First-principles data

crystal, symmetry, case, functional, remark, result, experiment
HfZrSe₄, P2₁/m, -, PBEsol, -, volume 26.6 A^3/atom, -
KLiH₂S₂, P-4m2, under 8 GPa, PBE0, -, computed minimum direct band gap 4.553 eV, -
Mg₂SnSiN₄, I-4, under biaxial strain of +0.75% in the (100) plane, PBE, -, unit cell dimension c 8.956 Å; ρ 4.153 g/cm^3; average nearest-neighbour interatomic distance 1.901 Å; shortest Si–neighbor distance in the first coordination shell 1.778 Å; longest Si–neighbour distance in the first coordination sphere 1.779 Å; perpendicular strain ε_⊥ along the (100) normal -0.763 %, -
CaCrZn6Al3, P63/mmc, -, PBE, -, magnetic moment per atom 0.00 Bohr magnetons per atom, -
CaNi₄O₈, R-3m, under biaxial strain of -3.6% in the (0001) plane, PBE, doubtful, DOS near E_F (about ±0.4 eV) 0.524 states/eV per atom; electron spin polarization in an energy window around E_F 49.08 %, -
BaCaRuO₄, I4mm, -, PBE, -, DOS near E_F (about ±0.2 eV) 0.514 states/eV per atom, -
Al5As4Sb, R3m, -0.8% uniaxial strain along [0001], PBEsol, -, computed minimum direct band gap 0.757 eV, -
Pd₂Ni₂GeSi₃, Pm, under biaxial strain of -3.6% in the (010) plane, PBEsol, -, DOS near E_F (about ±0.2 eV) 0.267 states/eV per atom, -
Cu₂NiBi, Fm-3m, -, optB88-vdW, -, DOS near E_F (about ±0.2 eV) 0.376 states/eV per atom; average Fermi velocity 6.025 10⁵ m/s, -
Zr2CO, P4/mmm, -, r2SCAN, -, computed bandgap energy 0.00 eV, -
Nb₂Mo₂Se₇Te, P3m1, -, PBE+D3(BJ), -, formation energy per atom -0.70 eV atom⁻¹, -
NaSrP, P-62m, +1% biaxial strain in the (0001) plane, RPBE, -, computed minimum direct band gap 1.110 eV, -
lithium indium disulfide, P3m1, -, PBE+D3(BJ), -, average electron effective mass 0.18 mₑ, -
Sr₂ZrTiO₆, Amm2, -, MACE-MPA-0 (machine-learned potential), -, formation energy per atom -3.31 eV atom⁻¹, -
trigonal trimagnesium diarsenide, -, -, B3LYP, -, computed minimum direct band gap 2.235 eV, "Mg3As2 (cubic, Ia-3): band gap 2.6 eV"
K₃Mn₂NiF₉, P6₃/mmc, -, r2SCAN, -, maximum local spin moment 4.570 μB, -
WMoO₆, Cmcm, under biaxial strain of -4.5% in the (001) plane, LDA, -, E_strained − E_unstrained 96.77 meV per atom; avg. in-plane stress (+ = tension) -27.97 GPa, -
scheelite strontium tungsten oxide, I4₁/a, under 2.5 GPa, rev-vdW-DF2, -, computed minimum direct band gap 4.455 eV, -
LaInPb, I4₁md, -, PBE, -, ρ 7.824 g/cm^3; average nearest-neighbour interatomic distance 3.091 Å; a 4.551 Å; unit cell dimension c 18.89 Å; mean distance d_avg of the 7 nearest atoms from the Pb site 3.250 Å, -
Si₅C₇, Cm, under biaxial strain of -1% in the (010) plane, r2SCAN, -, DOS near E_F (about ±0.4 eV) 0.083 states/eV per atom; E_strained − E_unstrained 2.958 meV per atom; avg. in-plane stress (+ = tension) -4.665 GPa, -
ZrTi₃Si₄, Pmmm, -, PET-MAD-S 1.6 (machine-learned potential), -, wavenumber of the lowest-lying optical phonon at the Brillouin zone centre (negative if imaginary) -82.34 1/cm, -
NbSi3CGe3, R3m, -, PET-OMat-S (machine-learned potential), -, wavenumber of the lowest-lying optical phonon at the Brillouin zone centre (negative if imaginary) 37.39 1/cm, -
carobbiite (potassium fluoride), -, under biaxial strain of +2.4% in the (001) plane, MACE-MPA-0 (machine-learned potential), -, wavenumber of the lowest-lying optical phonon at the Brillouin zone centre (negative if imaginary) 134.7 1/cm, -
YCu, Pm-3m, on the lattice of YZn, PBEsol, -, average nearest-neighbour interatomic distance 3.047 Å; mean distance d_avg of the 8 nearest atoms from the Cu site 3.047 Å, -